We ran PET-MAD-S 1.6+D3(BJ) (machine-learned potential) on a 2D sheet of CaFAt (space group P4/nmm) (number of layers: 1) and found that its energy of formation is -2.99 eV/atom.